Simulation summary

Crystal, Space group, Case, Functional, Remark, Theoretical bandgap [eV]
Cd2HgS2Se, Cm, -, PBEsol, doubtful: it relaxed to a cell whose proportions differ from the given one's by over 8%, 0.25
SrAg4In, F-43m, on the lattice of SrPt4In, PBEsol, -, 0.00
NaLiHg2I6, "Cm, No. 8", -, LDA, -, 1.34
RbTlS5, "Cm, No. 8", -, LDA, -, 1.09